Simulation summary

crystal; space group; theory; result
Ir3Pt2B; R3m; DFT-LDA; "depth of absorption at 30.4 nm by TDDFT 11.4 nm; depth of absorption at 58.4 nm by TDDFT 3.8 nm; reflectance at 30.4 nm by TDDFT 2.84 %; reflectance at 58.4 nm by TDDFT 31.6 %"
PdAg4Zn4In; P4mm; r²SCAN; "density 9.48 g/cm³; cohesive energy 2.51 eV/atom; states at Fermi level 0.241 per eV per atom"